Task: estimate the r2SCAN result for hexagonal NiLaP (space group P6_3/mmc).
Answer: net magnetic moment μ 0.0 μB per atom

Q: What does vdW-DF3-opt2 give for Hg2PO3F (space group P1)?
A: The net magnetic moment μ is 0.0 μB per atom.

Q: What does HSE06 give for cubic BiLiCs2F6 (space group Fm-3m)?
A: The net magnetic moment μ is 0.0 μB per atom.

Q: What does rev-vdW-DF2 give for orthorhombic ZnK2H4 (space group Pnma)?
A: The net magnetic moment μ is 0.0 μB per atom.

Task: estimate the r2SCAN+rVV10 result for monoclinic Tl2RbBSe3 (space group P2_1/m).
Answer: net magnetic moment μ 0.0 μB per atom

Task: estimate the r2SCAN result for RbAgO (space group I4/mmm).
Answer: net magnetic moment μ 0.0 μB per atom

Q: What does r2SCAN+rVV10 give for monoclinic InBaKBr4 (space group Cc)?
A: The net magnetic moment μ is 0.0 μB per atom.

Q: What does r2SCAN+rVV10 give for BaPd2SbAs (space group I4mm)?
A: The net magnetic moment μ is 0.0 μB per atom.

Q: What does r2SCAN give for tetragonal ZnRhH (space group P4/mmm)?
A: The net magnetic moment μ is 0.0 μB per atom.

Task: estimate the r2SCAN+rVV10 result for tetragonal Ta3Te2 (space group P4/nmm).
Answer: net magnetic moment μ 0.0 μB per atom

Q: What does r2SCAN give for tetragonal Ag8Yb (space group I4_1/amd)?
A: The net magnetic moment μ is 0.0 μB per atom.

Task: estimate the r2SCAN result for orthorhombic GaCdLi (space group Cmcm).
Answer: net magnetic moment μ 0.0 μB per atom

Task: estimate the r2SCAN+rVV10 result for tetragonal Ba2K3Sb3 (space group I-42m).
Answer: net magnetic moment μ 0.0 μB per atom

Task: estimate the r2SCAN result for CsCl-type GaRh.
Answer: net magnetic moment μ 0.0 μB per atom

Task: estimate the r2SCAN result for orthorhombic ThLa3 (space group Pmmm).
Answer: net magnetic moment μ 0.0 μB per atom

Q: What does r2SCAN give for orthorhombic RhYSi (space group Pnma)?
A: The net magnetic moment μ is 0.0 μB per atom.

Task: estimate the r2SCAN+rVV10 result for orthorhombic BiMgO4B (space group Pbcn).
Answer: net magnetic moment μ 0.0 μB per atom

Q: What does r2SCAN give for LiTi3In2 (space group P4/mmm)?
A: The net magnetic moment μ is 0.0 μB per atom.

Task: estimate the r2SCAN result for rhombohedral Zn5La2Ca3Se4 (space group R-3m).
Answer: net magnetic moment μ 0.0 μB per atom

Task: estimate the r2SCAN result for hexagonal Zn2Th (space group P6/mmm).
Answer: net magnetic moment μ 0.0 μB per atom

Q: What does r2SCAN give for rhombohedral MgBi2I2 (space group R-3m)?
A: The net magnetic moment μ is 0.0 μB per atom.

Task: estimate the rev-vdW-DF2 result for InGaSeS (space group P63mc).
Answer: net magnetic moment μ 0.0 μB per atom

Q: What does r2SCAN+rVV10 give for rhombohedral NbLiCl6 (space group R-3)?
A: The net magnetic moment μ is 0.0 μB per atom.

Task: estimate the r2SCAN+rVV10 result for monoclinic TiO4Se (space group P2_1/c).
Answer: net magnetic moment μ 0.0 μB per atom

Task: estimate the r2SCAN result for orthorhombic VCrO4 (space group Cmmm).
Answer: net magnetic moment μ 0.5 μB per atom

Task: estimate the PBE result for orthorhombic Sr2Ba3Ge3 (space group Ima2).
Answer: net magnetic moment μ 0.0 μB per atom

Task: estimate the r2SCAN result for ZnAl7 (space group Fm-3m).
Answer: net magnetic moment μ 0.0 μB per atom

Task: estimate the r2SCAN result for cubic Rh2CaRaH6 (space group Fm-3m).
Answer: net magnetic moment μ 0.0 μB per atom

Q: What does r2SCAN give for cubic Ba4Si23 (space group Pm-3n)?
A: The net magnetic moment μ is 0.0 μB per atom.

Task: estimate the r2SCAN result for hexagonal AlPdLu (space group P-62m).
Answer: net magnetic moment μ 0.0 μB per atom

Q: What does r2SCAN+rVV10 give for trigonal MnCd3S4 (space group P3m1)?
A: The net magnetic moment μ is 0.0 μB per atom.

Q: What does r2SCAN give for hexagonal Au2Ca (space group P6/mmm)?
A: The net magnetic moment μ is 0.0 μB per atom.